DFT results

Task: estimate the PBEsol result for the (101) facet of MgTi (space group No. 129) (13.7 Å thick layer).
Answer: surface energy σ 1.4 J m⁻²

Task: estimate the MACE-MPA-0 (machine-learned potential) result for the (100) surface of Sc6RuCo (space group I4/mmm) (4.4 Å film).
Answer: surface energy σ 1.1 J m⁻²

Q: What does PBEsol give for the (11-20) facet of Hf2Ni3CuAl2 (space group No. 156) (4.1 Å thick layer)?
A: The surface energy σ is 2.2 J m⁻².

Task: estimate the HSE12s result for the (010) facet of Zr2CoGe2 (space group No. 12) (7.9 Å thick layer) (remark: doubtful: it includes the strain energy of another functional's geometry).
Answer: surface energy σ 2.3 J m⁻²

Task: estimate the r²SCAN result for the (010) surface of Ca5S4Se (space group C2/m) (6.0 Å film).
Answer: surface energy σ 1.1 J m⁻²

Q: What does r²SCAN+rVV10 give for the (110) surface of RuNi4Al5 (space group P4/mmm) (6.2 Å film)?
A: The surface energy σ is 2.1 J m⁻².

Q: What does PBEsol give for the (11-20) facet of VCoSi (space group No. 186) (3.9 Å thick layer)?
A: The surface energy σ is 2.6 J m⁻².

Task: estimate the HSE06 result for the (11-20) surface of SrMgCu2Zn2 (space group P-3m1) (6.4 Å film) (remark: doubtful: it includes the strain energy of another functional's geometry).
Answer: surface energy σ 0.9 J m⁻²

Q: What does r²SCAN+rVV10 give for the (10-11) facet of Fe4Co3 (space group No. 166) (10.1 Å thick layer) (remark: doubtful: it includes the strain energy of another functional's geometry)?
A: The surface energy σ is 3.3 J m⁻².

Task: estimate the HSE06 result for the (110) surface of Rb2PdH2 (space group I4/mmm) (9.0 Å film) (remark: doubtful: it includes the strain energy of another functional's geometry).
Answer: surface energy σ 0.2 J m⁻²

Task: estimate the r²SCAN result for the (010) facet of InAl2NAs2 (space group No. 8) (5.6 Å thick layer).
Answer: surface energy σ 0.7 J m⁻²

Q: What does WC give for the (110) surface of Au8Ag (space group I4/mmm) (6.1 Å film) (remark: doubtful: it includes the strain energy of another functional's geometry)?
A: The surface energy σ is 1.2 J m⁻².

Q: What does r²SCAN+SOC give for the (100) facet of Ga2STe2 (space group No. 44) (6.2 Å thick layer) (remark: doubtful: it includes the strain energy of another functional's geometry)?
A: The surface energy σ is 0.4 J m⁻².

Q: What does HSE12s give for the (111) facet of IrRh3 (space group No. 221) (8.8 Å thick layer) (remark: doubtful: it includes the strain energy of another functional's geometry)?
A: The surface energy σ is 2.4 J m⁻².

Task: estimate the PBEsol result for the (010) surface of NiAsS (space group Pca21) (5.6 Å film).
Answer: surface energy σ 0.9 J m⁻²

Task: estimate the PET-MAD-S 1.6 (machine-learned potential) result for the (100) surface of YZrGe (space group P4/nmm) (4.1 Å film).
Answer: surface energy σ 1.5 J m⁻²